Relaxed structures from a DFT study of SiH2Cl2 adsorbed on bare tetragonal W2N(001), of the β-Mo2N type

They can include metastable forms and reference structures, such as a clean host or a free molecule. Learned potentials proposed many of the starting structures, and made any amorphous part.

A slab (Cl2H2N32SiW64), relaxed in r2SCAN+rVV10 with the first 48 atoms held:
101
Lattice="12.1025 0 0 0 12.1025 0 0 0 27" pbc="T T F"
W 3.026 0 5
W 9.077 0 5
W 0 3.026 5
W 6.051 3.026 5
W 3.026 6.051 5
W 9.077 6.051 5
W 0 9.077 5
W 6.051 9.077 5
N 4.538 1.513 5.143
N 10.59 1.513 5.143
N 1.513 4.538 5.143
N 7.564 4.538 5.143
N 4.538 7.564 5.143
N 10.59 7.564 5.143
N 1.513 10.59 5.143
N 7.564 10.59 5.143
W 0 0 5.286
W 6.051 0 5.286
W 3.026 3.026 5.286
W 9.077 3.026 5.286
W 0 6.051 5.286
W 6.051 6.051 5.286
W 3.026 9.077 5.286
W 9.077 9.077 5.286
W 1.513 1.513 6.96
W 7.564 1.513 6.96
W 4.538 4.538 6.96
W 10.59 4.538 6.96
W 1.513 7.564 6.96
W 7.564 7.564 6.96
W 4.538 10.59 6.96
W 10.59 10.59 6.96
N 3.026 0 7.103
N 9.077 0 7.103
N 0 3.026 7.103
N 6.051 3.026 7.103
N 3.026 6.051 7.103
N 9.077 6.051 7.103
N 0 9.077 7.103
N 6.051 9.077 7.103
W 4.538 1.513 7.246
W 10.59 1.513 7.246
W 1.513 4.538 7.246
W 7.564 4.538 7.246
W 4.538 7.564 7.246
W 10.59 7.564 7.246
W 1.513 10.59 7.246
W 7.564 10.59 7.246
W 12.088 6.027 8.976
N 10.587 10.592 9.028
W 6.044 0.014 9.141
N 1.504 1.503 9.082
N 7.571 1.527 9.082
N 4.559 4.534 9.069
N 10.596 4.544 9.063
W 6.073 6.061 9.15
N 1.494 7.533 9.123
N 7.579 7.579 9.069
W 9.086 9.113 9.079
N 4.524 10.581 9.085
W 3.02 3.014 9.155
W 9.091 3.039 9.162
W 2.994 9.066 9.184
W 12.07 12.069 9.155
W 3.056 0.033 9.342
W 9.059 0.018 9.349
W 6.03 3.012 9.346
W 12.083 3.001 9.337
W 3.048 6.027 9.33
W 9.027 6.005 9.319
W 0.047 9.118 9.316
W 6.075 9.098 9.331
W 4.601 7.558 10.945
W 4.526 1.503 10.987
W 10.602 1.527 10.985
W 7.553 4.541 10.976
W 1.511 4.635 10.977
N 12.046 6.003 11.038
W 10.615 7.561 11.011
W 1.476 10.574 11.049
W 7.559 10.579 10.968
W 7.552 1.484 11.081
W 1.55 1.571 11.083
W 10.483 4.433 11.071
W 4.519 4.519 11.068
W 7.526 7.493 11.073
W 4.59 10.61 11.082
W 1.624 7.691 11.162
N 8.995 9.104 11.198
W 10.684 10.578 11.18
N 0.027 0.089 11.321
N 6.048 0.023 11.394
N 3.047 3.037 11.388
N 9.006 2.971 11.419
N 6.03 6.002 11.399
N 3.166 9.127 11.373
Si 12.032 9.006 12.556
H 10.576 7.486 12.752
H 10.388 10.756 12.888
Cl 1.966 6.047 13.089
Cl 0.083 8.975 14.63

A slab (Cl2H2N32SiW64), relaxed in r2SCAN+rVV10 with the first 48 atoms held:
101
Lattice="12.1025 0 0 0 12.1025 0 0 0 27" pbc="T T F"
W 3.026 0 5
W 9.077 0 5
W 0 3.026 5
W 6.051 3.026 5
W 3.026 6.051 5
W 9.077 6.051 5
W 0 9.077 5
W 6.051 9.077 5
N 4.538 1.513 5.143
N 10.59 1.513 5.143
N 1.513 4.538 5.143
N 7.564 4.538 5.143
N 4.538 7.564 5.143
N 10.59 7.564 5.143
N 1.513 10.59 5.143
N 7.564 10.59 5.143
W 0 0 5.286
W 6.051 0 5.286
W 3.026 3.026 5.286
W 9.077 3.026 5.286
W 0 6.051 5.286
W 6.051 6.051 5.286
W 3.026 9.077 5.286
W 9.077 9.077 5.286
W 1.513 1.513 6.96
W 7.564 1.513 6.96
W 4.538 4.538 6.96
W 10.59 4.538 6.96
W 1.513 7.564 6.96
W 7.564 7.564 6.96
W 4.538 10.59 6.96
W 10.59 10.59 6.96
N 3.026 0 7.103
N 9.077 0 7.103
N 0 3.026 7.103
N 6.051 3.026 7.103
N 3.026 6.051 7.103
N 9.077 6.051 7.103
N 0 9.077 7.103
N 6.051 9.077 7.103
W 4.538 1.513 7.246
W 10.59 1.513 7.246
W 1.513 4.538 7.246
W 7.564 4.538 7.246
W 4.538 7.564 7.246
W 10.59 7.564 7.246
W 1.513 10.59 7.246
W 7.564 10.59 7.246
W 0.014 0.025 8.976
N 1.516 7.562 9.027
N 1.506 1.507 9.063
N 7.545 1.518 9.069
N 4.531 4.524 9.082
N 10.599 4.548 9.082
W 6.058 6.038 9.141
N 7.578 7.573 9.084
W 3.016 9.04 9.082
N 4.523 10.575 9.07
N 10.608 10.621 9.123
W 6.03 12.093 9.149
W 3.012 3.013 9.162
W 9.083 3.038 9.155
W 0.032 6.085 9.154
W 9.108 9.087 9.184
W 3.075 0.047 9.319
W 9.054 0.023 9.33
W 6.072 3.039 9.347
W 0.02 3.05 9.336
W 3.044 6.034 9.35
W 9.047 6.019 9.342
W 12.056 9.036 9.316
W 6.028 9.056 9.331
W 7.502 10.596 10.945
N 0.058 0.049 11.038
W 10.591 1.416 10.977
W 4.55 1.51 10.976
W 1.5 4.526 10.985
W 7.577 4.548 10.987
W 4.545 7.574 10.968
W 10.627 7.58 11.049
W 1.487 10.593 11.012
W 7.584 1.531 11.068
W 1.62 1.619 11.071
W 10.552 4.48 11.083
W 4.55 4.567 11.081
W 7.513 7.543 11.082
W 4.576 10.659 11.073
W 1.421 7.58 11.181
N 3.109 9.05 11.202
W 10.478 10.463 11.162
N 12.076 5.964 11.319
N 6.071 0.048 11.399
N 9.055 3.014 11.388
N 3.097 3.081 11.419
N 6.054 6.028 11.394
N 8.936 9.027 11.373
Si 0.071 9.149 12.556
H 1.521 10.664 12.754
H 1.706 7.407 12.891
Cl 10.137 0.006 13.088
Cl 12.019 9.176 14.631

A slab (Cl2H2N32SiW64), relaxed in r2SCAN+rVV10 with the first 48 atoms held:
101
Lattice="12.1025 0 0 0 12.1025 0 0 0 27" pbc="T T F"
W 3.026 0 5
W 9.077 0 5
W 0 3.026 5
W 6.051 3.026 5
W 3.026 6.051 5
W 9.077 6.051 5
W 0 9.077 5
W 6.051 9.077 5
N 4.538 1.513 5.143
N 10.59 1.513 5.143
N 1.513 4.538 5.143
N 7.564 4.538 5.143
N 4.538 7.564 5.143
N 10.59 7.564 5.143
N 1.513 10.59 5.143
N 7.564 10.59 5.143
W 0 0 5.286
W 6.051 0 5.286
W 3.026 3.026 5.286
W 9.077 3.026 5.286
W 0 6.051 5.286
W 6.051 6.051 5.286
W 3.026 9.077 5.286
W 9.077 9.077 5.286
W 1.513 1.513 6.96
W 7.564 1.513 6.96
W 4.538 4.538 6.96
W 10.59 4.538 6.96
W 1.513 7.564 6.96
W 7.564 7.564 6.96
W 4.538 10.59 6.96
W 10.59 10.59 6.96
N 3.026 0 7.103
N 9.077 0 7.103
N 0 3.026 7.103
N 6.051 3.026 7.103
N 3.026 6.051 7.103
N 9.077 6.051 7.103
N 0 9.077 7.103
N 6.051 9.077 7.103
W 4.538 1.513 7.246
W 10.59 1.513 7.246
W 1.513 4.538 7.246
W 7.564 4.538 7.246
W 4.538 7.564 7.246
W 10.59 7.564 7.246
W 1.513 10.59 7.246
W 7.564 10.59 7.246
N 4.544 4.532 9.022
N 1.507 7.57 9.022
N 1.526 1.532 9.08
N 7.569 1.508 9.081
W 3.054 3.066 9.132
N 10.608 4.552 9.079
W 6.01 6.023 9.133
W 0.041 6.08 9.133
N 7.545 7.551 9.079
W 2.997 9.036 9.132
N 4.525 10.571 9.079
N 10.585 10.594 9.081
W 0.005 0.012 9.152
W 9.088 3.031 9.152
W 9.065 9.072 9.152
W 6.046 12.09 9.152
W 3.025 0 9.332
W 9.077 0 9.349
W 6.069 3.008 9.347
W 12.078 3.001 9.34
W 3.026 6.051 9.326
W 9.077 6.052 9.332
W 6.076 9.101 9.339
W 12.084 9.095 9.347
W 4.519 1.5 10.97
W 10.591 1.515 10.973
W 7.577 4.559 10.97
W 10.577 7.544 10.97
W 1.533 10.603 10.97
W 7.562 10.588 10.973
W 1.455 1.43 11.079
W 7.551 1.525 11.08
W 1.493 4.517 11.061
W 10.508 4.481 11.079
W 4.559 7.586 11.061
W 7.646 7.621 11.078
W 10.602 10.577 11.08
W 4.596 10.672 11.079
W 4.481 4.598 11.177
W 1.571 7.505 11.177
N 3.02 2.941 11.263
N 12.019 6.045 11.264
N 6.135 6.058 11.265
N 3.031 9.161 11.264
N 6.091 0.024 11.403
N 9.052 2.987 11.403
N 9.101 9.116 11.402
N 12.063 12.078 11.403
Si 3.026 6.051 12.499
H 4.612 4.466 12.919
H 1.439 7.637 12.919
Cl 1.637 4.662 13.652
Cl 4.414 7.441 13.652

A slab (Cl2H2N32SiW64), relaxed in r2SCAN+rVV10 with the first 48 atoms held:
101
Lattice="12.1025 0 0 0 12.1025 0 0 0 27" pbc="T T F"
W 3.026 0 5
W 9.077 0 5
W 0 3.026 5
W 6.051 3.026 5
W 3.026 6.051 5
W 9.077 6.051 5
W 0 9.077 5
W 6.051 9.077 5
N 4.538 1.513 5.143
N 10.59 1.513 5.143
N 1.513 4.538 5.143
N 7.564 4.538 5.143
N 4.538 7.564 5.143
N 10.59 7.564 5.143
N 1.513 10.59 5.143
N 7.564 10.59 5.143
W 0 0 5.286
W 6.051 0 5.286
W 3.026 3.026 5.286
W 9.077 3.026 5.286
W 0 6.051 5.286
W 6.051 6.051 5.286
W 3.026 9.077 5.286
W 9.077 9.077 5.286
W 1.513 1.513 6.96
W 7.564 1.513 6.96
W 4.538 4.538 6.96
W 10.59 4.538 6.96
W 1.513 7.564 6.96
W 7.564 7.564 6.96
W 4.538 10.59 6.96
W 10.59 10.59 6.96
N 3.026 0 7.103
N 9.077 0 7.103
N 0 3.026 7.103
N 6.051 3.026 7.103
N 3.026 6.051 7.103
N 9.077 6.051 7.103
N 0 9.077 7.103
N 6.051 9.077 7.103
W 4.538 1.513 7.246
W 10.59 1.513 7.246
W 1.513 4.538 7.246
W 7.564 4.538 7.246
W 4.538 7.564 7.246
W 10.59 7.564 7.246
W 1.513 10.59 7.246
W 7.564 10.59 7.246
N 10.592 4.536 9.025
W 9.092 9.102 8.976
N 1.506 1.499 9.082
N 7.573 1.523 9.081
W 3.032 3.012 9.141
N 4.552 4.547 9.085
W 12.092 6.012 9.087
N 1.498 7.549 9.07
N 7.583 7.595 9.123
W 3.005 9.068 9.149
N 4.52 10.595 9.069
N 10.583 10.584 9.062
W 6.058 0.013 9.156
W 9.109 3.059 9.15
W 6.082 6.062 9.184
W 12.089 12.09 9.162
W 3.046 0.013 9.346
W 9.097 0.026 9.336
W 0.02 3.009 9.35
W 6.022 2.993 9.342
W 3.002 6.031 9.331
W 9.03 6.011 9.317
W 0.05 9.123 9.319
W 6.028 9.1 9.33
W 4.475 7.571 10.945
W 4.55 1.523 10.987
W 10.576 1.502 10.985
W 1.522 4.548 10.969
W 7.604 4.553 11.049
W 10.563 7.57 11.013
N 9.135 9.127 11.038
W 7.566 10.494 10.977
W 1.524 10.586 10.976
W 1.525 1.541 11.081
W 7.525 1.452 11.083
W 4.489 4.518 11.082
W 1.547 7.632 11.073
W 4.557 10.608 11.068
W 10.696 10.698 11.071
W 10.504 4.561 11.18
N 0.085 6.024 11.209
W 7.451 7.435 11.162
N 9.053 2.941 11.313
N 0.071 0.056 11.419
N 3.03 3.003 11.393
N 5.911 6.001 11.373
N 3.044 9.125 11.398
N 6.028 12.09 11.388
Si 9.147 6.123 12.556
H 10.596 7.644 12.755
H 10.783 4.382 12.89
Cl 7.111 9.081 13.087
Cl 8.992 6.151 14.631

A slab (Cl2H2N32SiW64), relaxed in r2SCAN+rVV10 with the first 48 atoms held:
101
Lattice="12.1025 0 0 0 12.1025 0 0 0 27" pbc="T T F"
W 3.026 0 5
W 9.077 0 5
W 0 3.026 5
W 6.051 3.026 5
W 3.026 6.051 5
W 9.077 6.051 5
W 0 9.077 5
W 6.051 9.077 5
N 4.538 1.513 5.143
N 10.59 1.513 5.143
N 1.513 4.538 5.143
N 7.564 4.538 5.143
N 4.538 7.564 5.143
N 10.59 7.564 5.143
N 1.513 10.59 5.143
N 7.564 10.59 5.143
W 0 0 5.286
W 6.051 0 5.286
W 3.026 3.026 5.286
W 9.077 3.026 5.286
W 0 6.051 5.286
W 6.051 6.051 5.286
W 3.026 9.077 5.286
W 9.077 9.077 5.286
W 1.513 1.513 6.96
W 7.564 1.513 6.96
W 4.538 4.538 6.96
W 10.59 4.538 6.96
W 1.513 7.564 6.96
W 7.564 7.564 6.96
W 4.538 10.59 6.96
W 10.59 10.59 6.96
N 3.026 0 7.103
N 9.077 0 7.103
N 0 3.026 7.103
N 6.051 3.026 7.103
N 3.026 6.051 7.103
N 9.077 6.051 7.103
N 0 9.077 7.103
N 6.051 9.077 7.103
W 4.538 1.513 7.246
W 10.59 1.513 7.246
W 1.513 4.538 7.246
W 7.564 4.538 7.246
W 4.538 7.564 7.246
W 10.59 7.564 7.246
W 1.513 10.59 7.246
W 7.564 10.59 7.246
W 6.059 12.09 9.002
N 1.508 1.507 9.082
N 7.545 1.503 9.056
W 3.013 3.035 9.139
N 4.548 4.544 9.083
N 10.576 4.527 9.087
W 0.014 6.034 9.142
N 1.533 7.57 9.084
N 7.569 7.58 9.073
W 9.121 9.034 9.066
N 4.55 10.611 9.058
N 10.58 10.581 9.078
W 9.053 3.002 9.178
W 6.072 6.059 9.155
W 3.054 9.106 9.177
W 12.093 12.078 9.155
W 9.123 0.097 9.318
W 12.101 3.028 9.343
W 6.087 3.053 9.343
W 3.023 6.047 9.341
W 9.087 6.062 9.341
W 0.007 9.064 9.339
W 6.006 9.056 9.345
W 2.998 12.066 9.35
W 4.53 1.525 10.914
W 10.621 1.535 10.992
W 1.521 4.529 10.974
W 7.572 4.573 10.996
W 4.531 7.536 10.985
W 10.6 7.543 10.972
W 1.466 10.578 10.996
W 7.563 10.634 11.04
N 5.992 0.054 11.077
W 1.543 1.522 11.083
W 7.62 1.593 11.12
W 4.531 4.511 11.084
W 10.611 4.583 11.087
W 1.478 7.547 11.085
W 7.503 7.542 11.081
W 4.477 10.5 11.119
W 10.544 10.697 11.094
N 9.138 8.971 11.181
N 0.027 0.024 11.365
N 3.021 3.03 11.379
N 9.131 3.081 11.382
N 0.033 6.025 11.389
N 6.02 6.026 11.381
N 2.97 9.02 11.389
H 9.099 11.203 12.16
Si 7.006 11.011 13.377
Cl 7.358 1.114 13.657
Cl 4.814 10.841 13.667
H 7.414 10.593 14.745

A slab (Cl2H2N32SiW64), relaxed in r2SCAN+rVV10 with the first 48 atoms held:
101
Lattice="12.1025 0 0 0 12.1025 0 0 0 27" pbc="T T F"
W 3.026 0 5
W 9.077 0 5
W 0 3.026 5
W 6.051 3.026 5
W 3.026 6.051 5
W 9.077 6.051 5
W 0 9.077 5
W 6.051 9.077 5
N 4.538 1.513 5.143
N 10.59 1.513 5.143
N 1.513 4.538 5.143
N 7.564 4.538 5.143
N 4.538 7.564 5.143
N 10.59 7.564 5.143
N 1.513 10.59 5.143
N 7.564 10.59 5.143
W 0 0 5.286
W 6.051 0 5.286
W 3.026 3.026 5.286
W 9.077 3.026 5.286
W 0 6.051 5.286
W 6.051 6.051 5.286
W 3.026 9.077 5.286
W 9.077 9.077 5.286
W 1.513 1.513 6.96
W 7.564 1.513 6.96
W 4.538 4.538 6.96
W 10.59 4.538 6.96
W 1.513 7.564 6.96
W 7.564 7.564 6.96
W 4.538 10.59 6.96
W 10.59 10.59 6.96
N 3.026 0 7.103
N 9.077 0 7.103
N 0 3.026 7.103
N 6.051 3.026 7.103
N 3.026 6.051 7.103
N 9.077 6.051 7.103
N 0 9.077 7.103
N 6.051 9.077 7.103
W 4.538 1.513 7.246
W 10.59 1.513 7.246
W 1.513 4.538 7.246
W 7.564 4.538 7.246
W 4.538 7.564 7.246
W 10.59 7.564 7.246
W 1.513 10.59 7.246
W 7.564 10.59 7.246
N 10.584 4.539 9.049
W 0.002 0.003 9.14
W 6.057 0.007 9.146
N 1.513 1.518 9.079
N 7.572 1.528 9.075
W 3.024 3.027 9.141
W 9.08 3.043 9.142
N 4.546 4.539 9.073
W 6.062 6.044 9.146
W 12.091 6.039 9.13
N 1.504 7.556 9.076
N 7.567 7.558 9.076
W 3.019 9.074 9.146
W 9.077 9.073 9.142
N 4.54 10.593 9.082
N 10.588 10.59 9.075
W 9.077 -0.001 9.338
W 6.044 3.019 9.346
W 12.093 3.027 9.349
W 3.03 6.058 9.338
W 0.005 9.083 9.342
W 6.045 9.074 9.341
W 3.023 12.099 9.346
W 9.082 6.049 9.355
W 4.535 1.513 10.979
W 10.581 1.5 10.98
W 7.559 4.53 11.014
W 1.523 4.551 10.979
W 4.542 7.565 10.983
W 10.606 7.577 10.975
W 1.509 10.597 10.986
W 7.564 10.584 10.982
W 7.53 1.45 11.08
W 1.505 1.523 11.084
W 4.5 4.531 11.076
W 10.612 4.549 11.111
W 1.546 7.596 11.083
W 7.573 7.588 11.08
W 4.538 10.585 11.086
W 10.588 10.589 11.082
N 9.076 2.989 11.299
N 0.026 6.077 11.31
N 6.03 6.066 11.321
N 3.018 3.017 11.363
N 3.035 9.094 11.37
N 9.082 9.084 11.359
N 0.002 12.1 11.351
N 6.029 12.081 11.376
Cl 7.389 4.426 13.685
Cl 10.741 4.491 13.753
H 9.019 6.836 13.837
Si 9.028 5.471 14.396
H 8.987 5.344 15.866

A slab (Cl2H2N32SiW64), relaxed in rev-vdW-DF2 with the first 48 atoms held:
101
Lattice="12.1522 0 0 0 12.1522 0 0 0 27.1107" pbc="T T F"
W 3.038 0 5.021
W 9.114 0 5.021
W 0 3.038 5.021
W 6.076 3.038 5.021
W 3.038 6.076 5.021
W 9.114 6.076 5.021
W 0 9.114 5.021
W 6.076 9.114 5.021
N 4.557 1.519 5.164
N 10.633 1.519 5.164
N 1.519 4.557 5.164
N 7.595 4.557 5.164
N 4.557 7.595 5.164
N 10.633 7.595 5.164
N 1.519 10.633 5.164
N 7.595 10.633 5.164
W 0 0 5.308
W 6.076 0 5.308
W 3.038 3.038 5.308
W 9.114 3.038 5.308
W 0 6.076 5.308
W 6.076 6.076 5.308
W 3.038 9.114 5.308
W 9.114 9.114 5.308
W 1.519 1.519 6.989
W 7.595 1.519 6.989
W 4.557 4.557 6.989
W 10.633 4.557 6.989
W 1.519 7.595 6.989
W 7.595 7.595 6.989
W 4.557 10.633 6.989
W 10.633 10.633 6.989
N 3.038 0 7.132
N 9.114 0 7.132
N 0 3.038 7.132
N 6.076 3.038 7.132
N 3.038 6.076 7.132
N 9.114 6.076 7.132
N 0 9.114 7.132
N 6.076 9.114 7.132
W 4.557 1.519 7.276
W 10.633 1.519 7.276
W 1.519 4.557 7.276
W 7.595 4.557 7.276
W 4.557 7.595 7.276
W 10.633 7.595 7.276
W 1.519 10.633 7.276
W 7.595 10.633 7.276
N 1.525 1.519 9.117
N 7.59 1.52 9.094
N 4.56 4.552 9.12
N 10.628 4.552 9.118
N 1.52 7.598 9.123
N 7.594 7.595 9.118
N 4.561 10.644 9.118
N 10.632 10.638 9.121
W 6.077 0.014 9.184
W 12.149 0.001 9.181
W 3.047 3.032 9.188
W 9.106 3.028 9.174
W 6.075 6.075 9.182
W 12.147 6.074 9.184
W 3.043 9.119 9.184
W 9.115 9.117 9.179
W 9.106 0.002 9.391
W 0.004 3.044 9.382
W 6.082 3.036 9.396
W 3.033 6.073 9.385
W 9.119 6.082 9.385
W 6.076 9.113 9.382
W 12.149 9.111 9.389
W 3.031 12.146 9.387
W 10.642 1.529 11.041
W 1.521 4.56 11.046
W 7.608 4.57 11.036
W 4.555 7.59 11.044
W 10.63 7.601 11.048
W 1.516 10.633 11.041
W 7.589 10.62 11.041
W 1.484 1.51 11.132
W 4.551 1.512 11.07
W 4.568 4.581 11.135
W 10.659 4.584 11.137
W 1.52 7.592 11.139
W 7.594 7.594 11.136
W 4.527 10.579 11.133
W 10.628 10.644 11.138
W 7.618 1.528 11.164
N 6.077 12.118 11.343
N 3.019 3.053 11.366
N 9.136 3.062 11.357
N 0.006 6.091 11.405
N 6.081 6.085 11.4
N 3.019 9.097 11.413
N 9.116 9.112 11.389
N 12.145 12.145 11.403
Cl 4.375 1.4 13.737
Cl 7.747 1.454 13.797
H 6.021 3.818 13.86
Si 6.028 2.458 14.457
H 5.989 2.328 15.938

A slab (Cl2H2N32SiW64), relaxed in vdW-DF2 with the first 48 atoms held:
101
Lattice="12.4571 0 0 0 12.4571 0 0 0 27.7911" pbc="T T F"
W 3.115 0 5.146
W 9.343 0 5.146
W 0 3.115 5.146
W 6.228 3.115 5.146
W 3.115 6.228 5.146
W 9.343 6.228 5.146
W 0 9.343 5.146
W 6.228 9.343 5.146
N 4.671 1.557 5.294
N 10.9 1.557 5.294
N 1.557 4.671 5.294
N 7.786 4.671 5.294
N 4.671 7.786 5.294
N 10.9 7.786 5.294
N 1.557 10.9 5.294
N 7.786 10.9 5.294
W 0 0 5.441
W 6.228 0 5.441
W 3.115 3.115 5.441
W 9.343 3.115 5.441
W 0 6.228 5.441
W 6.228 6.228 5.441
W 3.115 9.343 5.441
W 9.343 9.343 5.441
W 1.557 1.557 7.164
W 7.786 1.557 7.164
W 4.671 4.671 7.164
W 10.9 4.671 7.164
W 1.557 7.786 7.164
W 7.786 7.786 7.164
W 4.671 10.9 7.164
W 10.9 10.9 7.164
N 3.115 0 7.311
N 9.343 0 7.311
N 0 3.115 7.311
N 6.228 3.115 7.311
N 3.115 6.228 7.311
N 9.343 6.228 7.311
N 0 9.343 7.311
N 6.228 9.343 7.311
W 4.671 1.557 7.458
W 10.9 1.557 7.458
W 1.557 4.671 7.458
W 7.786 4.671 7.458
W 4.671 7.786 7.458
W 10.9 7.786 7.458
W 1.557 10.9 7.458
W 7.786 10.9 7.458
W 9.354 3.126 9.297
W 9.346 9.349 9.346
W 6.234 0.018 9.448
N 1.575 1.57 9.362
N 7.805 1.582 9.358
W 3.127 3.112 9.36
N 4.676 4.663 9.361
N 10.897 4.668 9.357
W 6.225 6.23 9.414
W 12.449 6.226 9.419
N 1.562 7.792 9.361
N 7.796 7.795 9.359
W 3.11 9.341 9.37
N 4.682 10.915 9.366
N 10.899 10.906 9.362
W 12.455 12.454 9.414
W 0 3.11 9.675
W 6.214 3.084 9.688
W 3.108 6.221 9.673
W 9.351 6.237 9.677
W 6.219 9.326 9.67
W 12.443 9.329 9.68
W 3.089 12.439 9.678
W 9.305 12.437 9.684
W 4.588 1.613 11.341
W 10.828 1.633 11.313
W 1.62 4.61 11.331
W 7.861 4.607 11.308
W 4.612 7.841 11.332
W 10.838 7.846 11.339
W 1.609 10.843 11.332
W 7.838 10.815 11.333
W 1.41 1.441 11.44
W 4.765 4.769 11.437
W 11.013 4.776 11.442
W 1.496 7.711 11.44
W 7.692 7.677 11.44
W 4.688 10.899 11.436
W 10.957 10.976 11.441
W 7.66 1.417 11.467
N 9.329 3.107 11.523
N 3.093 3.109 11.578
N 3.086 9.32 11.65
N 9.333 9.324 11.591
N 6.166 12.368 11.721
N 0.018 6.246 11.75
N 6.221 6.228 11.757
N 12.42 12.427 11.758
Cl 7.867 1.418 14.24
Cl 4.457 1.598 14.441
H 6.296 3.862 14.598
Si 6.237 2.48 15.091
H 6.329 2.301 16.548

A slab (Cl2H2N32SiW64), relaxed in rev-vdW-DF2 with the first 48 atoms held:
101
Lattice="12.1522 0 0 0 12.1522 0 0 0 27.1107" pbc="T T F"
W 3.038 0 5.021
W 9.114 0 5.021
W 0 3.038 5.021
W 6.076 3.038 5.021
W 3.038 6.076 5.021
W 9.114 6.076 5.021
W 0 9.114 5.021
W 6.076 9.114 5.021
N 4.557 1.519 5.164
N 10.633 1.519 5.164
N 1.519 4.557 5.164
N 7.595 4.557 5.164
N 4.557 7.595 5.164
N 10.633 7.595 5.164
N 1.519 10.633 5.164
N 7.595 10.633 5.164
W 0 0 5.308
W 6.076 0 5.308
W 3.038 3.038 5.308
W 9.114 3.038 5.308
W 0 6.076 5.308
W 6.076 6.076 5.308
W 3.038 9.114 5.308
W 9.114 9.114 5.308
W 1.519 1.519 6.989
W 7.595 1.519 6.989
W 4.557 4.557 6.989
W 10.633 4.557 6.989
W 1.519 7.595 6.989
W 7.595 7.595 6.989
W 4.557 10.633 6.989
W 10.633 10.633 6.989
N 3.038 0 7.132
N 9.114 0 7.132
N 0 3.038 7.132
N 6.076 3.038 7.132
N 3.038 6.076 7.132
N 9.114 6.076 7.132
N 0 9.114 7.132
N 6.076 9.114 7.132
W 4.557 1.519 7.276
W 10.633 1.519 7.276
W 1.519 4.557 7.276
W 7.595 4.557 7.276
W 4.557 7.595 7.276
W 10.633 7.595 7.276
W 1.519 10.633 7.276
W 7.595 10.633 7.276
W 9.127 9.141 9.034
N 1.515 1.511 9.124
N 7.603 1.526 9.122
N 4.567 4.563 9.125
N 10.63 4.551 9.064
N 1.507 7.584 9.116
N 4.543 10.645 9.112
N 10.632 10.632 9.107
W 6.086 0.015 9.195
W 3.042 3.028 9.178
W 9.137 3.063 9.17
W 12.138 6.028 9.161
W 6.097 6.088 9.219
N 7.609 7.622 9.159
W 3.026 9.108 9.184
W 12.142 12.146 9.198
W 3.051 0.007 9.389
W 9.138 0.028 9.379
W 0.02 3.026 9.391
W 6.052 3.01 9.385
W 9.067 6.035 9.352
W 3.02 6.063 9.378
W 6.046 9.13 9.37
W 0.043 9.154 9.362
W 4.565 1.53 11.046
W 10.617 1.518 11.044
W 1.542 4.556 11.037
W 4.494 7.603 11.017
W 7.588 10.54 11.036
W 1.526 10.625 11.036
W 1.522 1.536 11.135
W 7.551 1.456 11.138
W 4.521 4.538 11.136
W 7.645 4.571 11.104
W 1.538 7.646 11.128
W 10.606 7.61 11.077
N 9.167 9.164 11.104
W 4.566 10.642 11.122
W 10.727 10.74 11.126
W 10.591 4.615 11.231
W 7.494 7.486 11.212
N 9.104 2.974 11.321
N 0.095 6.055 11.303
N 3.044 3.013 11.425
N 5.952 6.038 11.405
N 3.042 9.15 11.434
N 6.048 12.136 11.425
N 0.058 0.047 11.456
Si 9.175 6.138 12.624
H 10.659 7.729 12.824
H 10.835 4.398 12.953
Cl 7.135 9.117 13.14
Cl 9.025 6.168 14.71

A slab (Cl2H2N32SiW64), relaxed in vdW-DF2 with the first 48 atoms held:
101
Lattice="12.4571 0 0 0 12.4571 0 0 0 27.7911" pbc="T T F"
W 3.115 0 5.146
W 9.343 0 5.146
W 0 3.115 5.146
W 6.228 3.115 5.146
W 3.115 6.228 5.146
W 9.343 6.228 5.146
W 0 9.343 5.146
W 6.228 9.343 5.146
N 4.671 1.557 5.294
N 10.9 1.557 5.294
N 1.557 4.671 5.294
N 7.786 4.671 5.294
N 4.671 7.786 5.294
N 10.9 7.786 5.294
N 1.557 10.9 5.294
N 7.786 10.9 5.294
W 0 0 5.441
W 6.228 0 5.441
W 3.115 3.115 5.441
W 9.343 3.115 5.441
W 0 6.228 5.441
W 6.228 6.228 5.441
W 3.115 9.343 5.441
W 9.343 9.343 5.441
W 1.557 1.557 7.164
W 7.786 1.557 7.164
W 4.671 4.671 7.164
W 10.9 4.671 7.164
W 1.557 7.786 7.164
W 7.786 7.786 7.164
W 4.671 10.9 7.164
W 10.9 10.9 7.164
N 3.115 0 7.311
N 9.343 0 7.311
N 0 3.115 7.311
N 6.228 3.115 7.311
N 3.115 6.228 7.311
N 9.343 6.228 7.311
N 0 9.343 7.311
N 6.228 9.343 7.311
W 4.671 1.557 7.458
W 10.9 1.557 7.458
W 1.557 4.671 7.458
W 7.786 4.671 7.458
W 4.671 7.786 7.458
W 10.9 7.786 7.458
W 1.557 10.9 7.458
W 7.786 10.9 7.458
W 9.326 3.101 9.231
W 9.359 9.371 9.195
N 4.671 10.921 9.349
N 10.893 10.879 9.349
W -0.001 0.003 9.41
W 6.227 0.026 9.42
N 1.554 1.55 9.359
N 7.8 1.571 9.359
W 3.118 3.097 9.377
N 4.688 4.668 9.363
N 10.877 4.658 9.37
W 0.019 6.168 9.428
W 6.232 6.22 9.446
N 1.553 7.774 9.353
W 3.119 9.356 9.369
N 7.809 7.817 9.454
W 9.238 6.149 9.65
W 3.092 6.21 9.646
W 0.083 9.424 9.645
W 3.138 0.016 9.679
W 9.412 0.05 9.655
W 6.172 3.042 9.677
W 0.043 3.126 9.68
W 6.211 9.354 9.664
W 10.824 1.62 11.312
W 1.647 4.628 11.334
W 4.565 7.845 11.292
N 9.45 9.45 11.323
W 7.837 10.767 11.312
W 1.591 10.855 11.331
W 7.671 1.349 11.439
W 1.543 1.567 11.432
W 4.653 1.6 11.354
N 9.335 3.055 11.439
W 7.948 4.606 11.372
W 4.655 4.684 11.43
W 1.546 7.813 11.415
W 10.828 7.895 11.384
W 4.708 10.91 11.419
W 11.082 11.117 11.427
W 11.037 4.917 11.544
W 7.589 7.561 11.534
N 3.137 3.087 11.717
N 0.196 6.249 11.694
N 6.042 6.182 11.732
N 3.108 9.385 11.71
N 0.106 0.106 11.784
N 6.144 12.4 11.758
Si 9.372 6.274 12.921
H 10.956 8.199 13.099
H 11.304 4.382 13.2
Cl 7.38 9.326 13.486
Cl 9.246 6.296 15.043
